monoclinic Hf0.75Zr0.25O2 (P21/c) alloyed with Ti at 6.25% of the metal sites, fully relaxed, single Hf23Zr7Ti2O64 SQS by DFT (r2SCAN) (remark: not checked against measurements) -> ΔE vs. Pca2_1 -62.6 meV per formula unit
HfZrO4 (Pc), Ta on Hf's site next to interstitial H, polar orthorhombic phase, Hf and Zr in alternate (001) planes, charge -1, spin 1/2, about C1 symmetry, nucleus: O with 1 Hf at 2.09 Å, 1 H at 2.10 Å, 2 Zr at 2.10 to 2.43 Å and 1 Ta at 2.20 Å, 2.2 Å from the atom with the most spin by PBEsol on HSE06 geometries -> ¹⁷O isotropic hyperfine coupling constant 0.33 MHz, anisotropic part b of the ¹⁷O hyperfine interaction (A∥ = a_iso + 2b) -3.83 MHz, ¹⁷O C_Q -1.58 MHz, spin density integrated over the atom's Voronoi cell 0.042 electrons
amorphous Ga-Zn oxide (Ga:Zn = 5:1), mean spectrum of 8 random O atoms, defect-free, quenched sample 8, 1 eV broadening, energy scale calibrated to ZnO's measured peak by r2SCAN with a full core hole (remark: not checked against measurements; a learned potential made the glass) -> O K-edge peak absorption cross section (single peak) 1.07 Mb
Fe at the coincidence-site-lattice interface Ru(0001)/β-Si3N4(0001), solute coverage 1 atom per 1.58 nm², 25:3 coincidence cell, 30° rotation, Si3N4 strained 2.6% and 2.6% by DFT (r2SCAN) (remark: not checked against measurements; an idealized interface, with no sites tried inside the Si3N4; the fracture surfaces are metastable; includes a transfer of charge that parted faces wouldn't have) -> solute segregation energy to the free Si3N4 fracture surface relative to a substitutional site in bulk Ru (negative if bound) -0.26 eV
beta-Si3N4, Zn on the Si site (ZnSi), charge state 0, 2 unpaired spins, defect concentration 1e20 cm⁻³, at 300 K in the relaxation time approximation by r2SCAN + T-matrix and Boltzmann transport (remark: this method missed its lab check; leaves out scattering by the defect's spin or reorientation; may not be converged in the phonon mesh; this method makes the pure crystal's conductivity far too high; the force constants are rough; sensitive to a small gap between the defect's levels) -> phonon frequency at 50% cumulative lattice thermal conductivity 2.6 THz, phonon mean free path Λ corresponding to a normalized cumulative thermal conductivity of 50% 520 nm
alpha-quartz SiO2 (P3_221), Sn–Li defect pair (Sn(Si)–Li(i)), charge 0, spin 1/2, about C1 symmetry, nucleus: O with 2 Si at 1.61 Å, 3.24 Å from the atom with the most spin by hybrid DFT (HSE06) -> oxygen-17 hyperfine interaction tensor eigenvalue closest to zero -28.0 MHz, ¹⁷O A-tensor eigenvalue of intermediate magnitude -28.1 MHz, ¹⁷O HFC principal value A_ii (greatest in magnitude) -38.1 MHz, core contribution to the ¹⁷O Fermi contact term 2.04 MHz
fourth transition state in the aqueous cleavage of the Zr-O bond of Zr(OH)3-OZr(OH)3 (a cluster model of ZrO2) by two HF, 3 further explicit waters, etchant at 1 mol/L, its parts already together, a path on which the metal first binds the new group; at this point: 2 H transfers by ωB97M-V/SMD//B3LYP-D4 -> Zr-O Wiberg bond order (bond to the leaving group) 0.31, IAO charge on the central Zr atom 1.80 e, IAO charge on the leaving O -0.77 e
Zn2SiO4 glass, reaction Zn-O + HF → Zn-F + H-O of one molecule with one Zn-O bond, lowest value found among bonds of this type by PBE0-D3(BJ) on r2SCAN+rVV10 geometries (remark: the same calculation in r2SCAN+rVV10 missed its lab check on reaction energies; a learned potential made the glass; the search is unsure in glasses with a metal; the attacked bond doesn't fully break) -> reaction energy relative to the gas-phase molecule and the pristine glass (negative = exothermic) -1.60 eV
gas-phase ligand exchange Mo(CH2CHCH2)Cp(CO)2 + SiH2I2 → MoCpI(CO)2 + SiH2ICH2CHCH2 by PW6B95-D3(BJ)//ωB97X-D3(BJ) (remark: not checked against measurements) -> ΔH_rxn at 298 K 66.8 kJ mol⁻¹
Ce-doped β-Ga2O3 (C2/m, 1.67% of Ga sites substituted, 6.3×10²⁰ cm⁻³), ordered array of neutral impurities, 6 nearest-neighbor O, pure host's r2SCAN lattice, spin-orbit coupling neglected by DFT (r2SCAN) (remark: not checked against measurements; one dopant per cell can't show mixed charge states; dopant states pin the Fermi level, so the carrier count is an estimate) -> free-electron-to-donor ratio n/N_D 0.28
gas-phase dissociative electron attachment e⁻ + Pd(NH2)(hfac) → Pd(hfac)⁻ + NH2, hfac: hexafluoroacetylacetonato by B2GP-PLYP-D3(BJ)//ωB97X-D3(BJ) (remark: not checked against measurements) -> thermochemical threshold at 0 K 0.15 eV
bare (110)-oriented GaAs substrate, etch step *GaCl2 + Cl2(g) → *GaCl2-Cl + Cl (on 1 As), where Cl is shared with Ga (Cl2 splitting its Cl-Cl bond; once the site has reacted with 2 Cl2), lateral cell size: 1.35 nm² by r2SCAN+rVV10 -> length of the newly formed Ga–Cl bond in the product 2.35 Å
GaN, Tc at the Ga position, charge +1, spin 1/2, about Cs symmetry, nucleus: N with 1 Tc at 1.92 Å and 3 Ga at 1.98 to 2.01 Å, 1.92 Å from the atom with the most spin by DD-PBE0 on HSE06 geometries -> isotropic part of the nitrogen-14 hyperfine tensor -1.81 MHz, dipolar hyperfine coupling T of ¹⁴N (A∥ = A_iso + 2T) 2.53 MHz, ¹⁴N quadrupole coupling constant e²qQ/h 0.10 MHz, spin density integrated over the atom's Voronoi cell 0.043 electrons
bare (110) face of InP, surface In atom (bonded to 3 P, and to N of the adsorbate; 0.3 Å below the adsorbate-free surface's top heavy atom) beside intact adsorbed HfCp(NMe2)3, coverage 0.68 × 10¹⁴ cm⁻² by r2SCAN on r2SCAN+rVV10 geometries -> Bader charge on In in the ground state 1.01 e, QTAIM charge of In in the presence of the core hole, including the hole's charge 1.18 e
TS2 of Si–Ge bond oxidation by HO2⁻(aq), Si(OH)3–Ge(SiH3)3 model cluster of SiGe, 3 further explicit waters, etchant at 1 mol/L, multistep oxidation; at this point: Si-Ge breaks by B3LYP-D4/C-PCM -> Si(central)–Ge(leaving) bond length 3.015 Å, imaginary frequency magnitude 67 cm^-1
diamond cubic Si, Au–Sb defect pair (AuSi–SbSi), charge +1, spin 1/2, about Cs symmetry, nucleus: Si with 3 Si at 2.32 to 2.35 Å and 1 Au at 2.42 Å, with the most spin by hybrid DFT (HSE06) (remark: the ground state is unsure) -> spin density integrated over the atom's Voronoi cell 0.263 electrons, N_s↑ − N_s↓ in the atom's PAW sphere 0.011 electrons, p-orbital spin population in the atom's PAW sphere 0.105 electrons, N_d↑ − N_d↓ in the atom's PAW sphere 0.001 electrons
centrosymmetric orthorhombic (Pbcn) HfO2 with Si dopants on 3.12% and Ce dopants on 3.12% of the metal sites, fully relaxed, single Hf30SiCeO64 SQS by r2SCAN+rVV10 (remark: not checked against measurements) -> ΔE vs. Pca2_1 47.2 meV per formula unit
gas-phase addition reaction of VOCl3 with SiH2Cl2 giving V(SiH2ClO)Cl4 by transition-state theory with Eckart tunneling on PBE0-D3(BJ)//ωB97X-D3(BJ) (remark: not checked against measurements; may be far slower at low pressure) -> log₁₀[k_∞(100 °C)/(cm³ molec⁻¹ s⁻¹)] -30.5, log₁₀[k_∞(200 °C)/(cm³ molec⁻¹ s⁻¹)] -27.2, log₁₀[k_∞(300 °C)/(cm³ molec⁻¹ s⁻¹)] -25.1, log₁₀[k_∞(400 °C)/(cm³ molec⁻¹ s⁻¹)] -23.5
amorphous gallium zinc oxide with an atomic Ga:Zn ratio of 1:5, O atom (bonded to 1 Ga and 3 Zn; 2.83 Å from the defect) at an O vacancy (charge 0; the missing O was bonded to 2 Ga and 1 Zn; nearest metals Ga at 1.5 Å, Ga at 1.5 Å, Zn at 2.1 Å, Zn at 3.0 Å and Zn at 3.4 Å) by DFT (r2SCAN) (remark: such values missed their lab check; a learned potential made the glass) -> electric quadrupole coupling constant C_Q of the O-17 nucleus -2.21 MHz, asymmetry parameter of the nuclear quadrupole interaction 0.65
the gas-phase ligand exchange Co(acac)2 + AlH(CH3)2 → CoH(acac) + Al(acac)(CH3)2, acac: acetylacetonate by ωB97M-V//ωB97X-D3(BJ) (remark: not checked against measurements) -> ΔH_rxn at 298 K -70.1 kJ mol⁻¹, reaction free energy ΔG at 100 °C and 1 bar -73.9 kJ mol⁻¹, reaction free energy ΔG at 200 °C and 1 bar -75.9 kJ mol⁻¹, reaction free energy ΔG at 300 °C and 1 bar -78.0 kJ mol⁻¹, reaction free energy ΔG at 400 °C and 1 bar -80.4 kJ mol⁻¹
amorphous indium zinc oxide with an atomic In:Zn ratio of 1:5, Zn atom (bonded to 4 O; 3.76 Å from the defect) at an O vacancy holding one H (charge -1; as H on metal; the missing O was bonded to 1 In and 3 Zn; nearest metals Zn at 1.8 Å, Zn at 2.0 Å, Zn at 2.2 Å, In at 2.7 Å and Zn at 3.0 Å) by LAK on r2SCAN geometries (remark: such values missed their lab check; a learned potential made the glass; it may ionize in a larger cell; metals trap two of the electrons, and in HSE06 such forms are almost never as stable as charge +1; includes a lasting rearrangement of the glass) -> nuclear quadrupole coupling constant C_Q of ⁶⁷Zn 25.2 MHz
N2H4 adsorbed on Ru(10-15) precovered with 1.2 dmbd per nm², 1.69 nm² cell, dmbd: 2,3-dimethylbutadiene by optB88-vdW//rev-vdW-DF2 (remark: the same calculation in rev-vdW-DF2 missed its lab check on clean surfaces) -> E_ads (negative if bound) -1.84 eV
reaction Rh(MeCp)(chd)* → Rh(MeCp)* + chd* on Rh(111) precovered with 7.6 CO per nm², 1.57 nm² cell, chd: 1,3-cyclohexadiene by harmonic transition-state theory on RPBE//rev-vdW-DF2 (remark: the barrier may be too high, as the path starts above the reactants' lowest state; may be too fast, as any rise to the separated fragments isn't counted; the reactant is unbound in this method, so this means little) -> log10 of the forward rate constant in s⁻¹ at 200 °C -3.6, log10 of the forward rate constant in s⁻¹ at 300 °C -0.8, log10 of the forward rate constant in s⁻¹ at 400 °C 1.1
amorphous In-Zn oxide (In:Zn = 2:1), O atom (bonded to 4 In; 3.27 Å from the defect) at an O vacancy with one H 4.4 Å away (charge -1; as H on metal; the missing O was bonded to 2 In and 2 Zn; the metals nearest to the vacant site are In at 1.8 Å, In at 2.0 Å, Zn at 2.2 Å, Zn at 3.2 Å and In at 3.5 Å) by LAK on r2SCAN geometries (remark: such values missed their lab check; a learned potential made the glass; the structure isn't a minimum in HSE06; it may ionize in a larger cell; metals trap two of the electrons, and in HSE06 such forms are almost never as stable as charge +1) -> electric quadrupole coupling constant C_Q of the O-17 nucleus 1.45 MHz
the gas-phase abstraction Nb(CH3)3Cl2 + CH3 → Nb(CH2)(CH3)2Cl2 + CH4 by ωB97M-V//ωB97X-D3(BJ) (remark: this method missed its lab check on transition metals' reaction enthalpies; a species has a lower, rearranged form) -> ΔH_rxn at 298 K -33.6 kJ mol⁻¹, reaction free energy ΔG at 100 °C and 1 bar -35.3 kJ mol⁻¹, reaction free energy ΔG at 200 °C and 1 bar -35.9 kJ mol⁻¹, reaction free energy ΔG at 300 °C and 1 bar -36.4 kJ mol⁻¹, reaction free energy ΔG at 400 °C and 1 bar -36.9 kJ mol⁻¹
gas-phase dissociation Nb(iPr)Cl4⁻ → Nb(iPr)Cl3 + Cl⁻ by ωB97M-V//ωB97X-D3(BJ) (remark: not checked against measurements) -> dissociation energy D_0 2.34 eV
gas-phase conversion of SiHCl3 to SiBrCl3 via protonolysis by HBr with release of H2 by transition-state theory with Eckart tunneling on ωB97M-V//ωB97X-D3(BJ) (remark: this method missed its lab check on rates) -> log₁₀[k_∞(100 °C)/(cm³ molec⁻¹ s⁻¹)] -38.2, log₁₀[k_∞(200 °C)/(cm³ molec⁻¹ s⁻¹)] -32.9, log₁₀[k_∞(300 °C)/(cm³ molec⁻¹ s⁻¹)] -29.4, log₁₀[k_∞(400 °C)/(cm³ molec⁻¹ s⁻¹)] -26.9
amorphous Ta2O5 between TiN(001) electrodes with 5.2 more O per nm², added O atom (bonded to 2 Ti at 1.81 to 1.82 Å with an angle of 102°; 1.8 Å into the amorphous Ta2O5 from the electrode's outer plane) at interstitial O (1.8 Å into the amorphous Ta2O5 from the electrode's outer plane) in a stack by LAK ΔSCF on r2SCAN geometries (remark: atoms' shifts narrowly missed their lab check; one small model of the interface; includes a wider rearrangement of the stack; atoms move off their sites; the oxide's binding energies are probably too high) -> O 1s core-electron binding energy (CEBE) from the Fermi level, with one-line calibration to experiment 529.45 eV
a-InGaZnO (In:Ga:Zn = 3:1:1), O atom (neighbours In at 2.09 Å (which has 6 O), In at 2.10 Å (5 O), In at 2.29 Å (6 O), In at 2.29 Å (5 O)), melt-quench model no. 8, without defects, 1 eV smearing, energy calibration from the experimental ZnO peak position by LAK with a full core hole on r2SCAN geometries (remark: not checked against measurements; a learned potential made the glass) -> O K-edge σ_abs at peak 1 of 3 1.10 Mb, peak absorption cross section at the oxygen K edge (2nd peak out of 3) 0.74 Mb, O K-edge XANES peak cross-section (peak 3 of 3) 0.37 Mb
GeSe glass, reaction Ge-Se + HF → Ge-F + H-Se of one molecule with one Ge-Se bond, scissile bond of 2.4 Å chosen to give a low-energy product, attacked Ge center 4-fold coordinated by Se, departing Se 2-fold by Ge with a bond angle of 94° by rev-vdW-DF2 on r2SCAN+rVV10 geometries (remark: not checked against measurements; a learned potential made the glass) -> reactant complex energy with respect to the isolated molecule and the empty glass -0.14 eV
Pt2Si (I4/mmm), in shear on (011) along [11-1], other stresses relaxed by DFT (r2SCAN) -> minimum eigenvalue of the acoustic tensor at 5.2% shear strain 5.8 GPa
Si40O70 model of amorphous SiOₓ with x = 1.75, reaction Si-Si + NH3 → Si-NH2 + H-Si of one molecule with one Si-Si bond, cleaving one typical 2.31 Å bond, attacked Si center with 3 O and 1 Si ligands, leaving Si with 3 O and 1 Si, angles to the bond at the leaving atom 104°, 112° and 113° by rev-vdW-DF2 on r2SCAN+rVV10 geometries (remark: not checked against measurements; the glass is a bond-switching model; other bonds change too) -> reactant complex energy with respect to the isolated molecule and the empty glass 0.48 eV